Relaxed structures from a DFT study of a vacancy of Si next to interstitial H in Si3N4 (P63/m)

They can include metastable forms and reference structures, such as a clean host or a free molecule. Learned potentials proposed many of the starting structures, and made any amorphous part.

A periodic cell (HN96Si71, charge -2, net moment 1 μB), relaxed in HSE06:
168
Lattice="0 -13.173 0 11.4082 -6.5865 0 -3.8027 6.5865 11.6245" pbc="T T T"
N 8.639 -15.374 0.727
H 4.663 -15.085 0.724
Si 10.007 -14.351 0.727
N 5.04 -12.854 0.727
N 1.39 -11.191 0.726
N 8.979 -11.212 0.726
Si -0.206 -10.501 0.728
Si 7.39 -10.508 0.727
N 0.006 -8.786 0.724
N 4.829 -8.765 0.725
N 7.603 -8.789 0.729
Si 1.59 -8.107 0.723
Si 9.196 -8.113 0.73
Si 6.23 -7.73 0.727
N 1.398 -6.385 0.722
N 9.031 -6.392 0.729
N 5.161 -4.66 0.727
Si 3.59 -3.941 0.725
N 3.701 -2.259 0.725
N 0.994 -2.163 0.726
Si 2.429 -1.159 0.726
N 10.411 -17.607 2.18
Si 7.76 -15.814 2.182
N 2.371 -13.376 2.183
N 10.005 -13.387 2.181
Si 5.187 -12.023 2.21
Si 2.212 -11.656 2.184
Si 9.816 -11.666 2.178
N 3.8 -10.97 2.203
N 6.599 -11.007 2.191
Si 4.018 -9.259 2.18
N 10.026 -8.568 2.186
N 2.438 -8.544 2.173
N 6.207 -6.788 2.182
Si 1.377 -5.438 2.178
Si 8.987 -5.429 2.177
Si 6.027 -5.038 2.176
N -0.004 -4.394 2.178
N 2.782 -4.444 2.186
N 7.623 -4.399 2.179
Si 0.209 -2.676 2.177
N 6.256 -15.185 2.281
N 8.674 -15.388 3.648
Si 5.425 -14.707 3.592
Si 10.03 -14.344 3.634
N 1.378 -11.197 3.638
N 8.984 -11.207 3.635
Si -0.211 -10.498 3.632
Si 7.4 -10.503 3.64
N 0.015 -8.785 3.626
N 4.826 -8.76 3.634
N 7.607 -8.785 3.641
Si 1.597 -8.106 3.627
Si 9.197 -8.107 3.635
Si 6.229 -7.736 3.63
N 1.398 -6.384 3.631
N 9.021 -6.384 3.634
N 5.165 -4.645 3.638
Si 3.597 -3.906 3.624
N 1.016 -2.174 3.63
Si 2.436 -1.16 3.629
N 5.189 -12.962 3.659
N 3.799 -2.199 3.659
Si 5.178 -12.023 5.096
Si 2.212 -11.651 5.089
N 3.802 -10.971 5.098
N 6.588 -11 5.093
Si 4.016 -9.257 5.091
N 2.434 -8.547 5.074
N -1.405 -6.793 5.086
N 6.206 -6.795 5.089
Si 1.382 -5.429 5.079
Si 8.982 -5.426 5.081
Si -1.587 -5.072 5.085
Si 6.013 -5.067 5.081
N 0 -4.387 5.08
N 2.783 -4.411 5.083
N 7.602 -4.389 5.09
Si 0.215 -2.673 5.081
Si 7.805 -2.661 5.071
N -1.373 -1.971 5.088
N 6.229 -1.954 5.12
N 2.388 -0.204 5.086
N -1.012 2.165 5.086
N 8.624 -15.352 6.541
N 1.373 -11.206 6.54
N 8.984 -11.203 6.537
Si -0.211 -10.497 6.539
Si 7.396 -10.502 6.544
N -0.001 -8.782 6.52
N 4.826 -8.764 6.54
N 7.61 -8.785 6.544
Si 1.593 -8.103 6.531
Si 9.199 -8.105 6.539
Si -1.384 -7.746 6.538
Si 6.225 -7.746 6.541
N 1.399 -6.376 6.524
N 9.014 -6.381 6.535
N 5.174 -4.626 6.539
Si 3.592 -3.91 6.533
N 1.022 -2.172 6.535
Si 5.398 -1.515 6.545
Si 2.429 -1.152 6.537
N 5.201 -12.961 6.556
N 3.804 -2.195 6.552
Si 5.176 -12.011 8.003
N 3.798 -10.971 7.996
N 6.594 -11.007 7.994
Si 4.002 -9.245 8.009
N 2.426 -8.538 7.957
N -1.417 -6.792 7.989
N 6.208 -6.794 7.991
Si 1.379 -5.438 7.984
Si -1.589 -5.069 7.991
Si 6.017 -5.072 7.988
N 0 -4.386 7.977
N 2.783 -4.41 7.985
N 7.605 -4.391 7.991
Si 0.217 -2.674 7.988
Si 7.816 -2.672 7.992
N -1.366 -1.963 7.989
N 6.23 -1.97 8.003
N 2.398 -0.205 7.99
Si -2.421 1.157 7.988
Si 2.21 1.525 7.997
N -1.019 2.171 7.989
Si 7.395 -10.499 9.448
N -0.005 -8.786 9.415
N 4.872 -8.799 9.432
N 7.623 -8.786 9.445
Si 6.229 -7.757 9.444
Si -1.369 -7.749 9.447
N 1.386 -6.376 9.42
N -2.422 -4.61 9.439
N 5.18 -4.623 9.44
Si 3.597 -3.915 9.437
N 1.023 -2.172 9.442
N 3.803 -2.197 9.445
Si -2.204 -1.52 9.442
Si 5.394 -1.519 9.45
Si 2.427 -1.147 9.448
N -2.403 0.201 9.436
N 1.362 1.943 9.441
Si -0.207 2.68 9.449
N -2.788 4.41 9.447
Si 1.621 -8.121 9.485
N 5.216 0.204 9.451
N 2.452 -8.599 10.796
Si 5.183 -12.014 10.906
N 3.82 -10.985 10.904
N 6.609 -11.02 10.9
Si 3.957 -9.227 10.898
N -1.433 -6.79 10.893
N 6.204 -6.8 10.896
Si 1.385 -5.437 10.869
Si -1.59 -5.071 10.894
Si 6.013 -5.08 10.897
N -0.003 -4.384 10.873
N 2.796 -4.42 10.887
N 7.601 -4.395 10.895
Si 0.216 -2.673 10.896
Si 7.814 -2.676 10.899
N -1.364 -1.958 10.896
N 6.223 -1.982 10.899
N 2.403 -0.2 10.897
Si -2.426 1.148 10.891
Si 2.224 1.55 10.902
N -1.021 2.141 10.887

A periodic cell (HN96Si71, net moment 1 μB), relaxed in HSE06:
168
Lattice="0 -13.173 0 11.4082 -6.5865 0 -3.8027 6.5865 11.6245" pbc="T T T"
H 2.277 -13.772 0.083
N 8.666 -15.379 0.725
Si 5.512 -14.809 0.728
Si 10.043 -14.336 0.724
N 5.126 -13.087 0.73
N 1.376 -11.194 0.738
N 8.943 -11.213 0.723
Si -0.213 -10.507 0.729
Si 7.367 -10.489 0.722
N 0.007 -8.795 0.726
N 7.608 -8.765 0.727
N 4.841 -8.749 0.727
Si 1.596 -8.128 0.726
Si 9.222 -8.113 0.724
Si 6.229 -7.7 0.729
N 1.362 -6.411 0.729
N 9.014 -6.387 0.725
N 5.222 -4.307 0.728
Si 2.771 -3.507 0.726
N 4.43 -3.037 0.732
N 1.262 -2.517 0.716
N 10.39 -17.591 2.184
Si 7.882 -15.853 2.196
N 6.341 -15.083 2.219
N 9.984 -13.391 2.18
Si 5.171 -12.061 2.167
Si 9.77 -11.668 2.179
Si 2.223 -11.601 2.195
N 3.825 -10.976 2.166
N 6.568 -11.022 2.167
Si 4.035 -9.257 2.174
N 2.438 -8.572 2.181
N 10.107 -8.547 2.152
N 6.157 -6.72 2.158
Si 1.304 -5.488 2.204
Si 8.989 -5.44 2.179
Si 5.999 -4.967 2.181
N -0.055 -4.432 2.21
N 2.642 -4.398 2.21
N 7.626 -4.386 2.197
Si 0.275 -2.733 2.17
N 2.414 -13.319 2.269
Si 5.421 -14.693 3.632
Si 10.042 -14.325 3.642
N 5.189 -12.974 3.638
N 1.366 -11.181 3.647
N 8.952 -11.205 3.635
Si -0.224 -10.495 3.642
Si 7.371 -10.491 3.622
N 0.004 -8.785 3.634
N 4.835 -8.753 3.626
N 7.61 -8.767 3.588
Si 1.598 -8.129 3.639
Si 9.225 -8.114 3.61
Si 6.226 -7.706 3.609
N 9.022 -6.391 3.627
N 5.157 -4.58 3.633
Si 3.559 -3.904 3.591
N 1.033 -2.167 3.633
N 3.815 -2.181 3.561
N 8.666 -15.37 3.658
N 1.395 -6.412 3.654
Si 2.436 -1.148 3.662
Si 5.174 -12.017 5.088
Si 2.205 -11.658 5.094
N 3.796 -10.976 5.078
N 6.572 -10.988 5.08
Si 4.021 -9.261 5.079
N 2.434 -8.563 5.091
N -1.407 -6.785 5.088
N 6.19 -6.781 5.074
Si 1.382 -5.43 5.087
Si 8.981 -5.438 5.082
Si -1.596 -5.059 5.081
Si 6 -5.055 5.081
N 0.001 -4.387 5.082
N 2.781 -4.398 5.073
N 7.598 -4.395 5.08
Si 0.218 -2.67 5.088
Si 7.824 -2.682 5.092
N -1.371 -1.975 5.076
N 6.237 -1.969 5.093
N 2.395 -0.21 5.125
N -1.026 2.173 5.095
N 8.625 -15.354 6.542
N 5.212 -12.968 6.54
N 1.368 -11.202 6.545
N 8.976 -11.199 6.533
Si 7.389 -10.498 6.533
N 4.824 -8.763 6.53
N 7.604 -8.78 6.524
Si 1.593 -8.106 6.541
Si 9.2 -8.11 6.53
Si -1.385 -7.738 6.541
Si 6.224 -7.737 6.526
N 1.416 -6.379 6.54
N 9.016 -6.385 6.533
N 5.167 -4.615 6.536
Si 3.583 -3.908 6.533
N 1.021 -2.175 6.546
N 3.803 -2.192 6.541
Si 5.397 -1.52 6.546
Si -0.218 -10.499 6.552
N -0.002 -8.78 6.555
Si 2.421 -1.151 6.569
Si 5.18 -12.023 7.995
N 3.797 -10.981 7.992
N 6.583 -11.003 7.986
Si 4.018 -9.266 7.982
N 2.43 -8.559 7.991
N -1.421 -6.791 7.988
N 6.193 -6.79 7.981
Si 1.377 -5.431 7.993
Si -1.596 -5.061 7.99
Si 6.001 -5.066 7.99
N -0.001 -4.391 7.996
N 2.769 -4.394 7.989
N 7.597 -4.401 7.984
Si 0.218 -2.676 7.998
Si 7.819 -2.688 7.991
N -1.368 -1.975 7.981
N 6.231 -1.979 7.999
N 2.389 -0.195 8.017
Si -2.425 1.149 7.988
Si 2.198 1.532 8.001
N -1.024 2.176 8.005
Si 7.389 -10.496 9.438
N 4.86 -8.785 9.416
N 7.607 -8.785 9.44
Si -1.396 -7.737 9.448
Si 6.236 -7.742 9.429
N 1.401 -6.387 9.436
N -2.421 -4.565 9.429
N 5.142 -4.624 9.437
Si -2.206 -1.547 9.435
N -2.412 0.17 9.422
N 5.219 0.195 9.448
N 1.354 2.007 9.447
N -2.77 4.374 9.435
N -0.003 -8.772 9.527
Si 1.604 -8.107 9.45
Si 3.562 -3.907 9.453
N 1.03 -2.166 9.453
N 3.804 -2.182 9.49
Si 5.419 -1.53 9.465
Si 2.421 -1.121 9.478
Si -0.248 2.682 9.487
N -1.46 -6.722 10.805
Si 5.19 -12.026 10.896
N 3.825 -10.973 10.879
N 6.595 -11.009 10.896
Si 4.075 -9.265 10.878
N 2.533 -8.5 10.861
N 6.176 -6.809 10.892
Si 1.343 -5.477 10.907
Si 5.962 -5.089 10.891
Si -1.602 -5.031 10.889
N 0.004 -4.385 10.914
N 2.752 -4.435 10.908
N 7.546 -4.445 10.865
Si 0.228 -2.674 10.903
N -1.365 -1.977 10.897
N 6.3 -1.967 10.921
N 2.353 -0.132 10.927
Si -2.498 1.093 10.873
Si 2.196 1.621 10.898
N -1.156 2.177 10.872
Si -3.537 3.838 10.895

A periodic cell (HN96Si71, charge +1), relaxed in HSE06:
168
Lattice="0 -13.173 0 11.4082 -6.5865 0 -3.8027 6.5865 11.6245" pbc="T T T"
N 8.582 -15.313 0.727
Si 5.208 -14.664 0.73
Si 2.628 -14.333 0.716
Si 10.016 -14.326 0.727
N 5.239 -12.924 0.731
N 1.372 -11.206 0.719
Si -0.219 -10.508 0.712
Si 7.4 -10.489 0.74
N -0.018 -8.792 0.72
N 7.621 -8.773 0.737
N 4.822 -8.746 0.737
Si 1.579 -8.132 0.706
Si 9.214 -8.096 0.725
N 1.373 -6.404 0.676
N 8.988 -6.373 0.731
N 1.179 -2.224 0.711
N 8.986 -11.191 0.751
Si 6.236 -7.745 0.75
N 5.038 -4.728 0.927
N 3.767 -5.052 1.094
N 6.143 -15.176 2.143
Si 1.364 -5.52 2.135
N 3.079 -4.728 2.139
N 10.399 -17.588 2.169
Si 7.773 -15.806 2.167
N 2.44 -13.38 2.174
N 10.027 -13.367 2.178
Si 5.193 -11.995 2.186
Si 2.222 -11.653 2.168
Si 9.854 -11.639 2.182
N 3.807 -10.964 2.184
N 6.596 -10.982 2.194
Si 4.017 -9.252 2.188
N 2.425 -8.551 2.169
N 10.088 -8.543 2.16
N 6.221 -6.795 2.217
Si 9.006 -5.428 2.178
N 0.076 -4.382 2.168
N 7.627 -4.365 2.184
Si 0.274 -2.656 2.151
Si 6.103 -5.082 2.317
N 3.798 -2.22 3.54
N 8.588 -15.312 3.617
Si 5.393 -14.684 3.62
Si 10.023 -14.324 3.628
N 5.216 -12.966 3.631
N 1.387 -11.21 3.623
N 9.016 -11.189 3.63
Si -0.197 -10.504 3.613
Si 7.42 -10.501 3.639
N -0.005 -8.785 3.626
N 4.827 -8.754 3.646
N 7.635 -8.785 3.636
Si 1.591 -8.127 3.63
Si 9.228 -8.108 3.62
N 1.426 -6.391 3.619
N 9.023 -6.382 3.622
N 1.051 -2.196 3.626
Si 2.427 -1.151 3.623
Si 6.247 -7.759 3.667
N 5.252 -4.621 3.721
Si 3.704 -3.924 3.673
Si 5.194 -12.017 5.088
Si 2.225 -11.657 5.079
N 3.814 -10.978 5.089
N 6.603 -11.006 5.084
Si 4.016 -9.262 5.098
N 2.427 -8.564 5.086
N -1.4 -6.792 5.081
N 6.216 -6.807 5.12
Si 1.393 -5.436 5.076
Si 9.008 -5.437 5.077
Si -1.577 -5.067 5.09
N 0.018 -4.395 5.079
N 2.811 -4.421 5.061
N 7.633 -4.389 5.102
Si 0.223 -2.68 5.081
Si 7.81 -2.666 5.081
N -1.356 -1.969 5.076
N 6.212 -1.977 5.077
N 2.408 -0.214 5.078
N -1.006 2.173 5.055
Si 6.061 -5.087 5.169
N 8.611 -15.335 6.531
N 5.203 -12.965 6.541
N 1.383 -11.207 6.529
N 8.988 -11.203 6.537
Si -0.201 -10.5 6.5
Si 7.399 -10.508 6.543
N -0.003 -8.782 6.533
N 7.608 -8.793 6.547
Si 1.587 -8.106 6.538
Si 9.2 -8.115 6.528
Si -1.384 -7.741 6.534
N 1.427 -6.377 6.532
N 9.015 -6.391 6.52
Si 3.598 -3.914 6.546
N 1.023 -2.18 6.536
N 3.801 -2.199 6.516
Si 5.389 -1.515 6.539
Si 2.42 -1.157 6.538
N 4.811 -8.766 6.562
Si 6.225 -7.758 6.57
N 5.182 -4.621 6.575
N -1.02 2.17 7.922
Si 5.167 -12.016 7.995
N 3.785 -10.976 8.017
N 6.577 -11.008 7.989
Si 3.987 -9.259 8.011
N 2.398 -8.565 8.003
N -1.403 -6.786 7.982
N 6.181 -6.801 8.016
Si 1.382 -5.429 7.991
Si -1.592 -5.063 7.993
Si 6.013 -5.073 8.028
N 0 -4.392 7.993
N 2.779 -4.397 7.992
N 7.603 -4.389 8
Si 0.21 -2.676 7.991
Si 7.806 -2.667 7.986
N -1.38 -1.984 7.983
N 6.22 -1.961 7.993
N 2.389 -0.208 7.993
Si -2.423 1.153 7.966
Si 2.197 1.515 7.996
Si 7.375 -10.515 9.448
Si -1.402 -7.723 9.437
N 1.423 -6.372 9.449
N -2.44 -4.629 9.448
Si 3.586 -3.895 9.449
N 1.018 -2.171 9.444
Si -2.233 -1.541 9.427
Si 2.417 -1.153 9.449
N -2.425 0.18 9.405
Si -0.247 2.688 9.375
N -2.809 4.45 9.429
N -0.031 -8.774 9.476
N 4.763 -8.752 9.481
N 7.578 -8.799 9.451
Si 1.558 -8.098 9.451
Si 6.196 -7.754 9.466
N 5.161 -4.613 9.46
N 3.807 -2.18 9.457
Si 5.403 -1.503 9.456
N 5.174 0.22 9.457
N 1.324 1.949 9.452
N -1.216 2.245 10.676
Si -2.503 1.137 10.836
Si 5.127 -12.004 10.911
N 6.543 -10.996 10.898
Si 3.93 -9.241 10.928
N 2.304 -8.598 10.936
N -1.363 -6.785 10.892
N 6.184 -6.787 10.906
Si 1.388 -5.409 10.898
Si -1.583 -5.062 10.895
Si 5.983 -5.062 10.913
N 0.003 -4.376 10.897
N 2.789 -4.388 10.906
N 7.558 -4.38 10.912
Si 0.21 -2.663 10.9
N -1.385 -1.981 10.882
N 6.264 -1.939 10.91
N 2.356 -0.208 10.92
Si 2.127 1.494 10.909
Si -3.56 3.917 10.895
N 3.704 -10.97 10.969
H -1.188 2.935 11.412

A periodic cell (HN96Si71, charge +1, net moment 2 μB), relaxed in HSE06:
168
Lattice="0 -13.173 0 11.4082 -6.5865 0 -3.8027 6.5865 11.6245" pbc="T T T"
H 2.33 -13.759 0.098
N 8.663 -15.378 0.726
Si 5.505 -14.808 0.728
Si 10.045 -14.338 0.723
N 5.127 -13.084 0.726
N 1.381 -11.202 0.739
N 8.941 -11.215 0.723
Si -0.21 -10.51 0.729
Si 7.363 -10.49 0.723
N 0.006 -8.798 0.725
N 7.606 -8.767 0.725
N 4.836 -8.744 0.727
Si 1.592 -8.129 0.725
Si 9.219 -8.114 0.724
Si 6.229 -7.699 0.727
N 1.36 -6.41 0.728
N 9.011 -6.386 0.726
N 5.224 -4.299 0.729
Si 2.77 -3.505 0.726
N 4.427 -3.036 0.738
N 1.258 -2.518 0.717
N 10.392 -17.593 2.183
Si 7.88 -15.852 2.198
N 6.337 -15.079 2.22
N 9.988 -13.392 2.18
Si 5.149 -12.059 2.168
Si 9.768 -11.668 2.18
Si 2.235 -11.645 2.194
N 3.821 -10.964 2.165
N 6.561 -11.026 2.167
Si 4.031 -9.255 2.175
N 2.433 -8.568 2.181
N 10.102 -8.549 2.153
N 6.156 -6.719 2.157
Si 1.299 -5.488 2.205
Si 8.988 -5.44 2.18
Si 6 -4.968 2.184
N -0.057 -4.43 2.212
N 2.641 -4.397 2.211
N 7.625 -4.384 2.199
Si 0.271 -2.73 2.172
N 2.462 -13.326 2.255
Si 5.418 -14.692 3.636
Si 10.041 -14.327 3.644
N 5.191 -12.971 3.643
N 1.373 -11.182 3.643
N 8.949 -11.207 3.634
Si -0.219 -10.498 3.641
Si 7.368 -10.492 3.62
N 0.003 -8.787 3.636
N 7.607 -8.769 3.588
N 4.831 -8.749 3.626
Si 1.595 -8.13 3.641
Si 9.222 -8.115 3.61
Si 6.227 -7.706 3.61
N 9.018 -6.391 3.627
N 5.156 -4.58 3.635
Si 3.557 -3.906 3.597
N 1.037 -2.175 3.633
N 3.812 -2.183 3.575
Si 2.431 -1.126 3.629
N 8.664 -15.369 3.658
N 1.392 -6.412 3.654
Si 5.176 -12.015 5.093
Si 2.203 -11.665 5.093
N 3.796 -10.975 5.082
N 6.571 -10.986 5.081
Si 4.019 -9.257 5.08
N 2.432 -8.562 5.091
N -1.406 -6.786 5.089
N 6.191 -6.781 5.074
Si 1.382 -5.433 5.088
Si 8.983 -5.438 5.081
Si -1.6 -5.062 5.081
Si 6 -5.057 5.084
N 0 -4.386 5.081
N 2.78 -4.403 5.076
N 7.598 -4.395 5.081
Si 0.217 -2.667 5.088
Si 7.824 -2.68 5.093
N -1.372 -1.975 5.075
N 6.237 -1.968 5.093
N 2.394 -0.211 5.117
N -1.024 2.172 5.092
N 8.625 -15.354 6.542
N 5.211 -12.968 6.542
N 1.369 -11.201 6.542
N 8.976 -11.201 6.533
Si 7.39 -10.499 6.535
N 4.823 -8.762 6.53
N 7.604 -8.78 6.525
Si 1.592 -8.107 6.541
Si 9.2 -8.109 6.529
Si -1.386 -7.738 6.542
Si 6.222 -7.736 6.527
N 1.414 -6.379 6.539
N 9.015 -6.385 6.532
N 5.167 -4.615 6.537
Si 3.584 -3.912 6.532
N 1.021 -2.177 6.545
N 3.803 -2.193 6.534
Si 5.399 -1.518 6.545
Si -0.218 -10.501 6.55
N -0.002 -8.781 6.554
Si 2.417 -1.15 6.559
Si 5.181 -12.023 7.996
N 3.797 -10.98 7.989
N 6.583 -11.002 7.987
Si 4.018 -9.264 7.981
N 2.428 -8.56 7.991
N -1.419 -6.793 7.988
N 6.194 -6.79 7.981
Si 1.378 -5.43 7.99
Si -1.596 -5.065 7.988
Si 6 -5.067 7.99
N -0.002 -4.391 7.992
N 2.768 -4.392 7.988
N 7.597 -4.401 7.985
Si 0.217 -2.675 7.996
Si 7.818 -2.686 7.99
N -1.369 -1.977 7.98
N 6.23 -1.98 7.998
N 2.39 -0.195 8.01
Si -2.424 1.148 7.986
Si 2.198 1.531 7.998
N -1.024 2.176 8.003
Si 7.39 -10.498 9.438
N 4.858 -8.783 9.417
N 7.607 -8.787 9.439
Si 1.602 -8.107 9.448
Si -1.395 -7.738 9.448
Si 6.236 -7.743 9.427
N 1.402 -6.386 9.433
N -2.42 -4.57 9.429
N 5.142 -4.624 9.437
Si -2.206 -1.547 9.432
N -2.411 0.171 9.421
N 5.217 0.195 9.448
N 1.354 2.007 9.444
N -2.772 4.377 9.435
N -0.003 -8.773 9.526
Si 3.562 -3.906 9.451
N 1.028 -2.164 9.451
N 3.803 -2.181 9.485
Si 5.418 -1.529 9.464
Si 2.419 -1.12 9.473
Si -0.247 2.681 9.484
N -1.443 -6.724 10.808
Si 5.189 -12.026 10.895
N 3.824 -10.971 10.877
N 6.596 -11.009 10.897
Si 4.073 -9.265 10.878
N 2.528 -8.501 10.863
N 6.179 -6.81 10.892
Si 1.345 -5.473 10.901
Si 5.961 -5.089 10.89
Si -1.596 -5.032 10.886
N 0.006 -4.383 10.909
N 2.752 -4.433 10.907
N 7.545 -4.443 10.862
Si 0.227 -2.672 10.901
N -1.369 -1.981 10.896
N 6.296 -1.967 10.921
N 2.353 -0.131 10.925
Si -2.499 1.094 10.87
Si 2.197 1.621 10.894
N -1.155 2.178 10.873
Si -3.542 3.841 10.893

A periodic cell (HN96Si71, net moment 1 μB), relaxed in HSE06:
168
Lattice="0 -13.173 0 11.4082 -6.5865 0 -3.8027 6.5865 11.6245" pbc="T T T"
N 8.584 -15.315 0.725
Si 5.204 -14.681 0.73
Si 2.628 -14.344 0.719
Si 10.014 -14.324 0.726
N 5.231 -12.928 0.727
N 1.37 -11.208 0.72
N 8.99 -11.189 0.744
Si -0.221 -10.508 0.716
Si 7.402 -10.489 0.733
N -0.021 -8.793 0.72
N 4.825 -8.759 0.734
N 7.619 -8.774 0.73
Si 1.574 -8.118 0.712
Si 9.212 -8.096 0.724
Si 6.23 -7.739 0.745
N 1.341 -6.403 0.69
N 8.991 -6.373 0.73
N 1.164 -2.204 0.713
N 5.076 -4.662 0.876
N 3.845 -5.33 1.183
N 6.151 -15.157 2.147
Si 1.413 -5.485 2.143
N 3.014 -4.669 2.112
N 10.397 -17.591 2.173
Si 7.769 -15.812 2.166
N 2.44 -13.38 2.175
N 10.01 -13.368 2.177
Si 5.189 -11.999 2.182
Si 2.22 -11.656 2.17
Si 9.862 -11.638 2.179
N 3.804 -10.963 2.185
N 6.596 -10.986 2.189
Si 4.011 -9.248 2.184
N 2.417 -8.554 2.172
N 10.083 -8.544 2.161
N 6.237 -6.801 2.21
Si 8.994 -5.425 2.179
Si 6.074 -5.078 2.248
N 0.074 -4.381 2.172
N 7.623 -4.366 2.186
Si 0.274 -2.659 2.151
N 8.587 -15.315 3.618
Si 5.383 -14.689 3.62
Si 10.018 -14.323 3.626
N 5.212 -12.964 3.632
N 1.381 -11.212 3.626
N 9.014 -11.19 3.628
Si -0.203 -10.506 3.619
Si 7.419 -10.502 3.634
N -0.013 -8.789 3.629
N 4.825 -8.754 3.643
N 7.633 -8.788 3.637
Si 1.581 -8.118 3.629
Si 9.225 -8.108 3.619
N 1.391 -6.396 3.624
N 9.023 -6.382 3.625
Si 3.668 -3.943 3.594
N 1.044 -2.185 3.628
N 3.796 -2.217 3.551
Si 2.432 -1.154 3.624
Si 6.245 -7.753 3.654
N 5.239 -4.617 3.679
N 2.805 -4.416 5.041
Si 5.189 -12.016 5.085
Si 2.22 -11.655 5.084
N 3.809 -10.975 5.089
N 6.6 -11.005 5.082
Si 4.012 -9.259 5.093
N 2.421 -8.563 5.085
N -1.409 -6.791 5.082
N 6.212 -6.802 5.108
Si 1.393 -5.434 5.067
Si 8.998 -5.434 5.079
Si -1.579 -5.065 5.087
Si 6.041 -5.078 5.127
N 0.014 -4.392 5.084
N 7.623 -4.389 5.097
Si 0.222 -2.678 5.08
Si 7.806 -2.667 5.078
N -1.36 -1.967 5.079
N 6.213 -1.971 5.078
N 2.405 -0.21 5.081
N -1.011 2.173 5.066
N 8.61 -15.337 6.53
N 5.203 -12.963 6.54
N 1.379 -11.206 6.536
N 8.985 -11.201 6.537
Si -0.206 -10.5 6.514
Si 7.397 -10.504 6.541
N -0.005 -8.78 6.537
N 7.605 -8.789 6.544
Si 1.585 -8.102 6.536
Si 9.197 -8.111 6.53
Si -1.388 -7.74 6.534
N 1.422 -6.374 6.529
N 9.013 -6.387 6.525
Si 3.592 -3.913 6.518
N 1.019 -2.175 6.538
N 3.799 -2.196 6.517
Si 5.387 -1.515 6.537
Si 2.419 -1.153 6.539
N 4.809 -8.762 6.556
Si 6.221 -7.75 6.558
N 5.178 -4.619 6.553
N -1.023 2.174 7.945
Si 5.167 -12.015 7.995
N 3.787 -10.973 8.011
N 6.577 -11.005 7.989
Si 3.988 -9.257 8.007
N 2.4 -8.559 8
N -1.406 -6.787 7.983
N 6.179 -6.798 8.007
Si 1.383 -5.424 7.985
Si -1.594 -5.063 7.993
Si 6.008 -5.069 8.008
N -0.002 -4.388 7.992
N 2.78 -4.395 7.978
N 7.599 -4.387 7.993
Si 0.208 -2.672 7.992
Si 7.805 -2.667 7.986
N -1.383 -1.979 7.986
N 6.22 -1.958 7.992
N 2.39 -0.205 7.994
Si -2.427 1.156 7.974
Si 2.197 1.518 8.006
Si 7.375 -10.511 9.449
N 7.578 -8.794 9.448
Si -1.397 -7.727 9.439
N 1.419 -6.368 9.442
N -2.441 -4.628 9.448
N 5.162 -4.611 9.448
Si 3.586 -3.895 9.438
N 1.016 -2.169 9.444
Si -2.234 -1.533 9.433
N -2.431 0.187 9.413
Si -0.237 2.681 9.403
N -2.803 4.444 9.428
N -0.026 -8.775 9.48
N 4.766 -8.75 9.474
Si 1.562 -8.095 9.451
Si 6.195 -7.749 9.46
N 3.806 -2.179 9.453
Si 5.402 -1.504 9.457
Si 2.416 -1.146 9.454
N 5.178 0.221 9.456
N 1.337 1.956 9.456
N -1.173 2.213 10.722
Si 5.123 -12 10.91
N 6.546 -10.996 10.898
Si 3.933 -9.241 10.925
N 2.318 -8.577 10.93
N -1.363 -6.787 10.892
N 6.178 -6.785 10.9
Si 1.386 -5.411 10.897
Si -1.584 -5.065 10.897
Si 5.99 -5.058 10.904
N 0 -4.375 10.894
N 2.79 -4.393 10.898
N 7.566 -4.38 10.903
Si 0.207 -2.661 10.901
N -1.388 -1.976 10.887
N 6.266 -1.942 10.907
N 2.359 -0.203 10.916
Si -2.488 1.138 10.859
Si 2.114 1.513 10.948
Si -3.551 3.915 10.899
N 3.713 -10.965 10.959
H -0.981 2.753 11.554
